monoclinic HfO2, Sc–H complex (Sc_Hf–H_i), total magnetic moment 1 μB for q = -1 and 0 μB for q = -2 by r2SCAN + one-dimensional multiphonon theory with HSE06 coupling (remark: one charge is never the lowest (negative U); the pair isn't bound at some charges; one vibration describes it poorly; such values missed their lab check badly, and real capture can be far faster) → electron capture cross-section σn at 300 K via direct multiphonon emission, defect charge q = -1 before capture 7.4e-20 cm²